* ordered Sc0.5Al0.25Ga0.25N (No. 12): DFT-HSE06 energy of formation -1.3 eV per atom
* LuHBrI (P63mc): PET-MAD-S 1.6+D3(BJ) (machine-learned potential) (remark: without LO-TO splitting) top optical phonon 1066 cm⁻¹
* Ba2Ag2AsBi (P-6m2): PET-MAD-S 1.6 (machine-learned potential) (remark: without LO-TO splitting) top optical phonon 151 cm⁻¹
* ZrCu2Ge2 (No. 139): DFT-r2SCAN (remark: without LO-TO splitting) top optical phonon 302 cm⁻¹